BiSb3STe2Se3 (space group #8) / LDA (remark: doubtful: it includes the strain energy of another functional's geometry) / enthalpy of mixing ΔH_mix from the Cm end members BiSb3STe5 and BiSb3SSe5: 19.59 meV atom⁻¹
BiSb3STeSe4 (space group #8) / MACE-MPA-0 (machine-learned potential) (remark: doubtful: it includes the strain energy of another functional's geometry) / enthalpy of mixing ΔH_mix from the Cm end members BiSb3STe5 and BiSb3SSe5: -7.387 meV atom⁻¹